{"formula": "AlN", "case": "C on the N site paired with Zr on the Al site, charge state -1, total spin 1/2, point group approx. Cs", "xc": "HSE", "net spin on all the Al atoms [electrons]": 0.26, "net spin on all the C atoms [electrons]": 0.03, "net spin on all the N atoms [electrons]": 0.23, "net spin on all the Zr atoms [electrons]": 0.49}